{"formula": "Ta(CH3)3Cl2(a) → Ta(CH2)(CH3)2Cl2(a) + H(a) on Si-terminated TaSi2(10-12) predosed to a coverage of 17.7 Ta atoms/nm²", "case": "A = 1.53 nm²", "xc": "harmonic transition-state theory on rev-vdW-DF2", "remark": "this method missed its lab check on clean surfaces' barriers; the layer has a lower arrangement that the search missed; may be too fast, as any rise to the separated fragments isn't counted", "log10 of the reaction probability per collision from the gas (300 °C)": 0.0}
{"formula": "the reaction SiBr2* → SiBr* + Br* on Si-terminated NbSi2(10-12) precovered with 15.6 Si per nm²", "case": "1.53 nm² cell", "xc": "harmonic transition-state theory on rev-vdW-DF2", "remark": "this method missed its lab check on clean surfaces' barriers; the layer has a lower arrangement that the search missed; the surface itself rearranges; the layer is metastable", "log10 of the reaction probability per collision from the gas (300 °C)": 0.0}
{"formula": "CH3CH2OH* dissociation to CH2CH2OH* + H* on CO/Ru(0001) with 9.8 CO species/nm²", "case": "A = 1.02 nm²", "xc": "harmonic transition-state theory on r2SCAN+rVV10//rev-vdW-DF2", "remark": "the same calculation in rev-vdW-DF2 missed its lab check on clean surfaces' barriers; any barrier to entering the layer is left out", "log10 of the reaction probability per collision from the gas (300 °C, if the layer doesn't block it)": -2.4}
{"formula": "the reaction H2O2* → OOH* + H* on Rh(111) precovered with 1.9 (Cp) per nm²", "case": "1.57 nm² cell", "xc": "harmonic transition-state theory on r2SCAN+rVV10//rev-vdW-DF2", "remark": "the same calculation in rev-vdW-DF2 missed its lab check on clean surfaces' barriers; any barrier to entering the layer is left out; the slab's lower magnetic state isn't used; may be too fast, as any rise to the separated fragments isn't counted; a reactant or product has no intact minimum; further bonds break past the saddle", "log10 of the reaction probability per collision from the gas (300 °C, if the layer doesn't block it)": -0.1}
{"formula": "adsorbed HCOOH → adsorbed COOH + adsorbed H on Ir(111) bearing 2.5 Me-amd ligands per nm²", "case": "1.61 nm² cell, Me-amd: N,N'-dimethylacetamidinate", "xc": "harmonic transition-state theory on RPBE//rev-vdW-DF2", "remark": "any barrier to entering the layer is left out", "log10 of the reaction probability per collision from the gas (300 °C, if the layer doesn't block it)": -9.2}
{"formula": "the reaction AlH3(N(CH3)3)* → AlH3* + N(CH3)3* on Al/Ir-terminated IrAl(110) precovered with 2.9 CH2CHCH2 per nm²", "case": "1.02 nm² cell", "xc": "harmonic transition-state theory on rev-vdW-DF2", "remark": "this method missed its lab check on clean surfaces' barriers; the barrier may be far too high, as the path may not begin at the reactant's lowest pose; only an estimate, as no saddle converged; may be too fast, as any rise to the separated fragments isn't counted", "log10 of the reaction probability per collision from the gas (300 °C, if the layer doesn't block it)": 0.0}
{"formula": "reaction MoH2(EtCp)2* → MoH2(EtCp)* + (EtCp)* on Mo(110) precovered with 1.7 (EtCp) per nm²", "case": "A = 1.75 nm²", "xc": "harmonic transition-state theory on r2SCAN+rVV10//rev-vdW-DF2", "remark": "the same calculation in rev-vdW-DF2 missed its lab check on clean surfaces' barriers; only an estimate, as no saddle converged; may be too fast, as any rise to the separated fragments isn't counted", "log10 of the reaction probability per collision from the gas (300 °C, if the layer doesn't block it)": 0.0}
{"formula": "the reaction Al(CH3CH(CH2)CH3)3* → Al(CH3CH(CH2)CH3)2* + CH3CH(CH2)CH3* on Al-terminated θ-CuAl2(001) precovered with 1.1 iPr-amd per nm²", "case": "1.83 nm² cell, iPr-amd: N,N'-diisopropylacetamidinate", "xc": "harmonic transition-state theory on r2SCAN+rVV10//rev-vdW-DF2", "remark": "the same calculation in rev-vdW-DF2 missed its lab check on clean surfaces' barriers; the layer rearranges into a higher form than its reference, and a lower one may exist; the barrier may be far too high, as the top wasn't joined to the reactant; any barrier to entering the layer is left out; no saddle, as the path falls straight to the products; may be too fast, as any rise to the separated fragments isn't counted", "log10 of the reaction probability per collision from the gas (300 °C, if the layer doesn't block it)": -4.8}
{"formula": "reaction NiCp(NO)* → Ni(cyclo[CCHCHCHCH])(NO)* + H* on Ni-terminated δ-Ni2Si(100) (axes b < a < c) precovered with 13.4 Si per nm²", "case": "A = 1.05 nm²", "xc": "harmonic transition-state theory on optB88-vdW//rev-vdW-DF2", "remark": "the same calculation in rev-vdW-DF2 missed its lab check on clean surfaces' barriers; the surface itself rearranges; may be too fast, as any rise to the separated fragments isn't counted", "log10 of the reaction probability per collision from the gas (300 °C)": 0.0}
{"formula": "Ni(PF3)4* fragmentation step giving Ni(PF3)3* + PF3* on a NiAl(110) slab with an Al/Ni mixed termination", "xc": "harmonic transition-state theory on r2SCAN+rVV10//rev-vdW-DF2", "remark": "the same calculation in rev-vdW-DF2 missed its lab check on barriers", "log10 of the reaction probability per collision from the gas (300 °C)": -12.4}
{"formula": "the reaction Ti(CH3)Cl3* → Ti(CH2)Cl3* + H* on Al-terminated Al3Ti(110) precovered with 7.1 CH3 per nm²", "case": "1.4 nm² cell", "xc": "harmonic transition-state theory on RPBE//rev-vdW-DF2", "remark": "the layer has a lower arrangement that the search missed; the layer rearranges into a higher form than its reference, and a lower one may exist; the search may have missed a lower arrangement of the layer; the layer is metastable; a lower path may have been missed; may be too fast, as any rise to the separated fragments isn't counted", "log10 of the reaction probability per collision from the gas (300 °C, if the layer doesn't block it)": -34.9}
{"formula": "RuH2(PF3)4* dissociation to RuH2(PF3)3* and PF3* on the Al-terminated RuAl(100) surface at a precoverage of 13.6 H nm⁻²", "case": "A = 1.61 nm²", "xc": "harmonic transition-state theory on rev-vdW-DF2", "remark": "this method missed its lab check on clean surfaces' barriers; any barrier to entering the layer is left out; only an estimate, as no saddle converged; may be too fast, as any rise to the separated fragments isn't counted", "log10 of the reaction probability per collision from the gas (300 °C, if the layer doesn't block it)": 0.0}